{"formula": "Mg₄AlPS₄", "sg": "I4̄", "xc": "r²SCAN", "total magnetic moment per atom [μB per atom]": 0.00}
{"formula": "NaBi₂O₂Cl₃", "sg": "I4/mmm", "xc": "r²SCAN", "total magnetic moment per atom [μB per atom]": 0.00}
{"formula": "TaCoSi", "sg": "P6̄2m", "xc": "r2SCAN+rVV10", "total magnetic moment per atom [μB per atom]": 0.21}
{"formula": "PrIr₂Be₂", "sg": "Fddd", "xc": "r²SCAN", "remark": "4f moments left out", "total magnetic moment per atom [μB per atom]": 0.00}
{"formula": "Mo2C", "sg": "P63/mmc", "xc": "r²SCAN", "total magnetic moment per atom [μB per atom]": 0.00}
{"formula": "CaHgCl₄", "sg": "I4₁/a", "xc": "r2SCAN+rVV10", "total magnetic moment per atom [μB per atom]": 0.00}
{"formula": "PbBiVO₅", "sg": "C2/m", "xc": "r²SCAN", "total magnetic moment per atom [μB per atom]": 0.00}
{"formula": "RbHgScSe₃", "sg": "Cmcm", "xc": "r2SCAN+rVV10", "total magnetic moment per atom [μB per atom]": 0.00}
{"formula": "LiPbAs", "sg": "P6₃mc", "xc": "r²SCAN", "total magnetic moment per atom [μB per atom]": 0.00}
{"formula": "NaLi₂TaSe₄", "sg": "I4̄2m", "xc": "r²SCAN", "total magnetic moment per atom [μB per atom]": 0.00}
{"formula": "CaSb", "sg": "P63/mmc", "xc": "r²SCAN", "total magnetic moment per atom [μB per atom]": 0.00}
{"formula": "BaCaCu₂Si₂", "sg": "P3̄m1", "xc": "r²SCAN", "total magnetic moment per atom [μB per atom]": 0.00}
{"formula": "UFe3B2", "sg": "P6/mmm", "xc": "r²SCAN", "total magnetic moment per atom [μB per atom]": 0.20}
{"formula": "CaMgPd₂", "sg": "Fm3̄m", "xc": "r²SCAN", "total magnetic moment per atom [μB per atom]": 0.00}
{"formula": "ZnInAlS₄", "sg": "I4̄", "xc": "r2SCAN+rVV10", "total magnetic moment per atom [μB per atom]": 0.00}
{"formula": "ZrHg", "sg": "P4/mmm", "xc": "r²SCAN", "remark": "the magnetic order is undecided", "total magnetic moment per atom [μB per atom]": 0.00}